Formula	Space group	System	Method	Remark	Result	experimental value
sapphire (alumina)	-	vanadium replacing Al, 1 in 16	mBJ	-	net spin moment of the cell 2 μB; largest spin moment on one atom 1.775 μB	-
MgZn	#194	-	RPBE	doubtful	density of states within about 0.4 eV of the Fermi level 0.291 states/eV per atom	-
WMoS2Te2	#156	As replacing S (next to 3 Mo), 1 in 8	SevenNet-0 (machine-learned potential)	doubtful: it includes the strain energy of another functional's geometry	substitution energy 0.73 eV	-
orthorhombic iron tetraboride	-	(010) slab, 5.3 Å film	PBE	doubtful	work function 5.87 eV	-
Sr2MnSnO6	#164	-	HSE06	-	magnetic moment 0.30 μB/atom	-
bismuth manganite	#161	-	r²SCAN	-	density of states within about 0.4 eV of the Fermi level 0.124 states/eV per atom; spin polarisation near the Fermi level 100 %; largest spin moment on one atom 3.779 μB	BiMnO3 (monoclinic perovskite, C2): ordered moment = 3.2 μB (for Mn, 20 K, neutron powder diffraction)
TaWO4	Cmmm	Cl substituting for O (next to 2 Ta and 1 W), 1 in 16	PBEsol	doubtful: the cell isn't fully relaxed	density of states within about 0.4 eV of the Fermi level 0.460 states/eV per atom	-
IrCoPd2As2	#31	-	RPBE	-	density of states within about 0.4 eV of the Fermi level 0.439 states/eV per atom	-
HfVTe4	#10	Nb replacing vanadium, 1 in 4	rev-vdW-DF2	-	lattice constant a 6.600 Å; lattice constant b 3.802 Å; lattice constant c 6.590 Å; mean distance from the doped site to its 6 nearest neighbours 2.815 Å; change in volume per atom 0.661 %	-
InAlPAs	#160	-	HSE06@PBE	-	calculated widest gap near the Fermi level 1.268 eV; calculated gap between filled and empty levels 1.268 eV	-
rock-salt cesium fluoride	#225	(110) slab, 12.6 Å film	LDA	-	ionization potential 5.50 eV	-
half-Heusler TiNiSi	-	(110) slab, 3.9 Å film	MACE-MPA-0 (machine-learned potential)	-	surface energy 1.99 J/m2	-
TaRuO4	#65	(100) slab, 6.4 Å film	LDA	-	surface energy 1.57 J/m2	-
In4Al4AsP3Bi4	#44	-	PBEsol	-	energy of mixing from InAlAsBi and InAlPBi in the Pmm2 structure 0.979 meV/atom	-
Bi2Sb2Se3Te3	#8	(010) slab, 8.4 Å film	WC	-	ionization potential 5.22 eV	-
Th2Al	I4/mcm	(101) surface, 11.2 Å film	r²SCAN	-	work function 3.14 eV	-
WSSe	#8	freestanding sheet, 2 layers	LAK	doubtful	ionization potential 5.26 eV	-
PbHgS2	#160	(11-20) slab, 6.1 Å film	HSE06@PBE	-	calculated smallest direct gap 2.236 eV	-
C49 titanium disilicide	#63	(001) slab, 3.6 Å film	r²SCAN	-	surface energy 1.78 J/m2	-
quartz-type gallium arsenate	-	-	MACE-MPA-0 (machine-learned potential)	-	formation energy -1.65 eV/atom	formation enthalpy = -240.6 kcal/mol (298 K)
TiO2-II	Pbcn	neutral Ti vacancy, 24-atom cell	PBE	-	net spin moment of the cell 4.001 μB; largest spin moment on one atom 0.554 μB	-
LiScBi2O7	#5	N replacing O (site 3 of 4), 4.76% N	PBE	-	net spin moment of the cell 1.002 μB; largest spin moment on one atom 0.674 μB	-
YInN2	#123	(110) slab, 7.1 Å film	PBEsol	-	density of states within about 0.2 eV of the Fermi level 0.075 states/eV per atom	-
Cd3HgSSe3	#160	-	PBEsol	-	bulk modulus 54 GPa	-